DFT results

crystal	system	functional	remark	peak cross-section of the O K-edge absorption (1st of 3 peaks) [Mb]	peak cross-section of the O K-edge absorption (2nd of 3 peaks) [Mb]	peak cross-section of the O K-edge absorption (3rd of 3 peaks) [Mb]
amorphous InGaZnO4	O atom (neighbours Ga at 1.91 Å (which has 4 O), Ga at 1.96 Å (5 O), Ga at 1.97 Å (3 O), In at 2.47 Å (6 O); 3.25 Å from the defect) at an O vacancy (charge 0; the missing O was bonded to 1 Ga and 3 Zn; nearest metals Ga at 1.5 Å, Zn at 1.5 Å, Zn at 2.6 Å, Zn at 2.7 Å and Ga at 3.6 Å), 1 eV broadening applied, energy calibrant: measured ZnO peak	r2SCAN with half a core hole	not checked against measurements; a learned potential made the glass	1.00	1.11	0.98